First-principles data

Compound	System	Method	Result
metathesis reaction WCl6 + SiH2I2 → WCl5I + SiH2ClI in the gas phase	-	ωB97X-D3(BJ)	W-Cl distance (reacting bond in the first reactant) 2.27 Å; W-Cl Mayer bond order (reacting bond in the first reactant) 1.17; Hirshfeld charge on the W in the first reactant 0.57 e; Si-I distance (reacting bond in the second reactant) 2.41 Å; Si-I Mayer bond order (reacting bond in the second reactant) 1.18; Hirshfeld charge on the Si in the second reactant 0.24 e
entrance complex for the WO2Cl + CH3Cl abstraction channel of the gas-phase WO2Cl2 + CH3 reaction	doublet	ωB97X-D3(BJ)	W-Cl distance (bond that the reaction breaks) 2.28 Å; W-Cl Mayer bond order (bond that the reaction breaks) 1.05; C-Cl distance (bond that the reaction forms) 3.15 Å; C-Cl Mayer bond order (bond that the reaction forms) 0.00
the gas-phase ligand exchange WCl5 + SiH2Cl2 → WHCl4 + SiHCl3	-	ωB97X-D3(BJ)	W-Cl distance (reacting bond in the first reactant) 2.30 Å; W-Cl Mayer bond order (reacting bond in the first reactant) 1.10; Hirshfeld charge on the W in the first reactant 0.51 e; Si-H distance (reacting bond in the second reactant) 1.47 Å; Si-H Mayer bond order (reacting bond in the second reactant) 0.94; Hirshfeld charge on the Si in the second reactant 0.35 e
gaseous WCl4⁺	doublet, cation of: tungsten tetrachloride	ωB97X-D3(BJ)	W-Cl distance (center to ligand) 2.176 Å; smallest Cl-W-Cl angle 107 degrees; largest Cl-W-Cl angle 115 degrees
transition state of the gas-phase protolysis WOCl4 + (CH3)3CNH2 → WO((CH3)3CNH)Cl3 + HCl	singlet path	ωB97X-D3(BJ)	W-Cl distance (breaking bond) 2.97 Å; W-Cl Mayer bond order (breaking bond) 0.33; H-N distance (breaking bond) 1.55 Å; H-N Mayer bond order (breaking bond) 0.20; W-N distance (forming bond) 2.04 Å; W-N Mayer bond order (forming bond) 0.88
TS for the homogeneous vapor-phase exchange of ligands that converts WOCl4 and Al(C2H5)3 into WO(C2H5)Cl3 and Al(C2H5)2Cl	singlet path	ωB97X-D3(BJ)	W-Cl distance (breaking bond) 2.78 Å; W-Cl Mayer bond order (breaking bond) 0.33; Al-C distance (breaking bond) 2.63 Å; Al-C Mayer bond order (breaking bond) 0.11; W-C distance (forming bond) 2.25 Å; W-C Mayer bond order (forming bond) 0.86
TS for the homogeneous vapor-phase exchange of ligands that converts WCl6 and AlH3 into WHCl5 and AlH2Cl	singlet path	ωB97X-D3(BJ)	W-Cl distance (breaking bond) 2.44 Å; W-Cl Mayer bond order (breaking bond) 0.72; Al-H distance (breaking bond) 1.59 Å; Al-H Mayer bond order (breaking bond) 0.83; W-H distance (forming bond) 3.08 Å; W-H Mayer bond order (forming bond) 0.13
gaseous WCl2Br3⁺	singlet, cation of: tribromodichlorotungsten	ωB97X-D3(BJ)	W-Cl distance (center to ligand) 2.236 Å; W-Br distance (center to ligand) 2.338 Å; Br-W-Br angle 120 degrees; Br-W-Cl angle 90 degrees; Cl-W-Cl angle 180 degrees
reactant-side complex (gas-phase insertion, WCl5 + SiF2 → W(SiClF2)Cl4)	doublet	ωB97X-D3(BJ)	W-Cl distance (bond that the reaction breaks) 2.44 Å; W-Cl Mayer bond order (bond that the reaction breaks) 0.66; W-Si distance (bond that the reaction forms) 3.30 Å; W-Si Mayer bond order (bond that the reaction forms) 0.03; Si-Cl distance (bond that the reaction forms) 2.49 Å; Si-Cl Mayer bond order (bond that the reaction forms) 0.51
gaseous WCl2⁺	quartet, cation of: tungsten dichloride	ωB97X-D3(BJ)	W-Cl distance (center to ligand) 2.171 Å; Cl-W-Cl angle 145 degrees
TS for the abstraction WO2Cl2 + CH3 → WO2Cl + CH3Cl in the gas phase	doublet path	ωB97X-D3(BJ)	W-Cl distance (breaking bond) 2.29 Å; W-Cl Mayer bond order (breaking bond) 0.94; C-Cl distance (forming bond) 2.18 Å; C-Cl Mayer bond order (forming bond) 0.42